Simulation summary

When cubic WMnFeAl in F4̄3m (ε_biax = +2% in the (001) plane, all other strains zero) is calculated with HSE06, the min. optical phonon freq. at Γ (imag. as negative) is 162.0 cm-1.
When tetragonal In₂Ga₂AlAs₅ in I4̄m2 is calculated with PET-OMat-S (machine-learned potential), the min. optical phonon freq. at Γ (imag. as negative) is 45.95 cm-1, the average κ_L at 300 K is 14.92 W m-1 K-1, the κ_lat ⊥ c at 300 K is 17.32 W m-1 K-1 and the isotropic average of the lattice thermal conductivity tensor at 300 K in the absence of isotopic disorder is 14.98 W m-1 K-1.
When zinc-blende Si₀.₅Ge₀.₅ in F4̄3m (+2.4% uniaxial strain parallel to [001]) is calculated with r2SCAN, the min. optical phonon freq. at Γ (imag. as negative) is 408.9 cm-1.
When In4GaP2Sb3 in R3m (+2.4% biaxial strain in the (0001) plane) is calculated with N12, the min. optical phonon freq. at Γ (imag. as negative) is 28.80 cm-1.
We ran MACE-MPA-0 (machine-learned potential) on tetragonal KBa₂SbO in P4/mmm and found that its min. optical phonon freq. at Γ (imag. as negative) is -35.08 cm-1.
When Sc3As2S in Immm (at 10 GPa) is calculated with PET-MAD-S 1.6 (machine-learned potential), the min. optical phonon freq. at Γ (imag. as negative) is 100.5 cm-1.
We ran r2SCAN on tetragonal SrCr₂C₂ in I4/mmm and found that its min. optical phonon freq. at Γ (imag. as negative) is 75.01 cm-1.
We ran PET-OMat-S (machine-learned potential) on tetragonal Zr₃Cu in P4/mmm and found that its min. optical phonon freq. at Γ (imag. as negative) is 109.5 cm-1.
When tetragonal NiPtAl₂ in P4/mmm (-0.8% uniaxial strain parallel to [001]) is calculated with HSE06, the min. optical phonon freq. at Γ (imag. as negative) is 98.54 cm-1.
We ran PBEsol on monoclinic K₂ScSbTe₃S in Pm (+2.4% uniaxial strain parallel to [001]) and found that its min. optical phonon freq. at Γ (imag. as negative) is 46.75 cm-1, its mean electronic dielectric constant ε_∞ is 9.613 and its static refractive index n(0) averaged over directions is 3.100.
When monoclinic Cd₂MnI₅Cl in Cm (+3% uniaxial strain parallel to [100]) is calculated with r2SCAN+rVV10, the min. optical phonon freq. at Γ (imag. as negative) is 37.30 cm-1.
We ran PBEsol on RbMgTlF4 in I4mm (+1.2% biaxial strain in the (001) plane) and found that its min. optical phonon freq. at Γ (imag. as negative) is 46.39 cm-1, its mean electronic dielectric constant ε_∞ is 2.757, its static refractive index n(0) averaged over directions is 1.660 and its linear birefringence (e-ray index minus o-ray index) is -0.054.
When hexagonal TiNiGa in P6̄2m (-1% isotropic strain within the (101̄0) plane) is calculated with PBEsol, the min. optical phonon freq. at Γ (imag. as negative) is 130.1 cm-1.
We ran r2SCAN on MoPd3 in P63/mmc and found that its min. optical phonon freq. at Γ (imag. as negative) is 91.90 cm-1.
We ran PET-OMat-S (machine-learned potential) on orthorhombic Pd₃HgO₆ in Cmmm and found that its min. optical phonon freq. at Γ (imag. as negative) is 80.11 cm-1.
When CaLa2ZrO6 in R3 is calculated with SevenNet-l3i5 (machine-learned potential), the min. optical phonon freq. at Γ (imag. as negative) is 109.3 cm-1.
We ran r2SCAN on monoclinic Zr₂TaNbO₈F₂ in P2 and found that its min. optical phonon freq. at Γ (imag. as negative) is 96.30 cm-1.
When CsMgZnBO3Br2 in R3 is calculated with SevenNet-l3i5 (machine-learned potential), the min. optical phonon freq. at Γ (imag. as negative) is 30.22 cm-1.
We ran rVV10 on rhombohedral ordered In₀.₇₅Ga₀.₂₅Te in R3m and found that its min. optical phonon freq. at Γ (imag. as negative) is 17.68 cm-1.
When hexagonal AuCd₅ in P6̄2m is calculated with PET-OMat-S (machine-learned potential) (remark: doubtful: it relaxed to a cell whose proportions differ from the given one's by over 8%), the min. optical phonon freq. at Γ (imag. as negative) is 14.05 cm-1.
When Pt5PdGe2Si in Amm2 is calculated with PBEsol, the min. optical phonon freq. at Γ (imag. as negative) is 52.38 cm-1, the electron-phonon coupling constant λ is 0.314 and the electron mean free path (EMFP) at 300 K is 9.214 nm.
We ran PBEsol on MgZr3N in Pmmm (at 8 GPa) and found that its min. optical phonon freq. at Γ (imag. as negative) is 136.2 cm-1.
We ran PBEsol on monoclinic Ir₂Cu₂Pt in C2/m (remark: doubtful: it relaxed to a cell whose proportions differ from the given one's by over 8%) and found that its min. optical phonon freq. at Γ (imag. as negative) is 48.23 cm-1.
When monoclinic PbCd₃Se₂S₂ in C2 is calculated with PBEsol, the min. optical phonon freq. at Γ (imag. as negative) is 32.82 cm-1, the mean electronic dielectric constant ε_∞ is 7.221 and the static refractive index n(0) averaged over directions is 2.687.